- K5RbS6 in Amm2, neutral S vacancy (site 1 of 2), 36-atom cell: PBEsol0 theoretical largest gap near EF 3.254 eV, theoretical occupied-unoccupied gap 3.254 eV
- WMoS₃Se in Cm, Sb(S) (site 5 of 6), 16.7% Sb: r²SCAN+rVV10 theoretical largest gap near EF 0.250 eV, theoretical occupied-unoccupied gap 0.000 eV
- CdHgSeTe in P3m1, neutral V(Te), 36-atom cell: LDA theoretical largest gap near EF 0.433 eV, theoretical occupied-unoccupied gap 0.433 eV
- GeSi₃ in P2/m, Al(Si) (next to 1 Ge and 3 Si), 1 in 24: r²SCAN theoretical largest gap near EF 0.536 eV, theoretical occupied-unoccupied gap 0.000 eV
- zinc-blende aluminium antimonide, neutral Al(Sb), 32-atom cell: PW91 theoretical largest gap near EF 0.920 eV, theoretical occupied-unoccupied gap 0.000 eV [experimental value: undoped AlSb (F-43m): band gap 1.6 eV (300 K)]
- NaLiTaNbO₆ in C2, neutral V(O) (site 1 of 3), 30-atom cell: PBEsol theoretical largest gap near EF 2.564 eV, theoretical occupied-unoccupied gap 1.108 eV
- SiO2 in P-1, neutral O vacancy (site 2 of 3), 36-atom cell: HSE06@PBE theoretical largest gap near EF 6.986 eV, theoretical occupied-unoccupied gap 6.986 eV [experimental value: undoped SiO2 (phase not stated): band gap 8.8 eV (approximate value)]
- hafnium titanate (HfTiO₄) in Pc, neutral Ti(Hf), 24-atom cell: HSE06 theoretical largest gap near EF 4.325 eV, theoretical occupied-unoccupied gap 4.325 eV [experimental value: HfTiO4 (orthorhombic, Pbcn): optical gap 3.42 eV (nanostructure, nanocrystalline sputtered film, allowed indirect transition, optical transmission)]